Computed values

Q: What does PBE+D3(BJ) give for TaWMo$_{2}$S$_{8}$ (Pmm2)?
A: The average volume per atom is 17.6 Å^3/atom.

Q: What does RPBE give for ordered Hf$_{0.5}$Zr$_{0.5}$ (Cmmm) (at 3 GPa)?
A: The average volume per atom is 22.5 Å^3/atom.